Simulation summary

Mn$_{3}$N$_{2}$ [I4/mmm], +2% (001) biaxial strain; HSE06 hybrid DFT (remark: not the ground state); total magnetic moment per atom 1.92 Bohr magnetons per atom